{"compound": "gas-phase dissociative electron attachment e⁻ + GeH3(NHMe) → GeH2(NHMe)⁻ + H", "method": "r2SCAN-D4//ωB97X-D3(BJ)", "remark": "not checked against measurements", "thermochemical onset at 0 K [eV]": 1.86}
{"compound": "gas-phase dissociative electron attachment e⁻ + SiH2(SiMe3) → SiH(SiMe3)⁻ + H", "method": "r2SCAN-D4//ωB97X-D3(BJ)", "remark": "not checked against measurements", "thermochemical onset at 0 K [eV]": 1.66}
{"compound": "gas-phase dissociative electron attachment e⁻ + GaMe2(OH) → GaMe(OH) + CH3⁻", "method": "PBE0-D3(BJ)//ωB97X-D3(BJ)", "remark": "not checked against measurements", "thermochemical onset at 0 K [eV]": 3.15}
{"compound": "the gas-phase dissociative ionization e⁻ + SiMe2Et → SiMeEt + CH3⁺ + 2 e⁻", "method": "PBE0-D3(BJ)//ωB97X-D3(BJ)", "remark": "not checked against measurements", "thermochemical onset at 0 K [eV]": 12.81}